DFT results

LAK on r2SCAN geometries run on amorphous InGaZnO₄, O atom (bonded to 1 In, 1 Ga and 1 Zn; 3.46 Å from the defect) at interstitial H (charge -1; as a hydroxyl; nearest metals Zn at 2.4 Å, Ga at 2.6 Å, In at 2.6 Å, In at 2.9 Å and Zn at 3.2 Å) (remark: such values missed their lab check; a learned potential made the glass; it may ionize in a larger cell; metals trap two of the electrons, and in HSE06 such forms are almost never as stable as charge +1; includes a lasting rearrangement of the glass) finished: C_Q(¹⁷O) = 5.25 MHz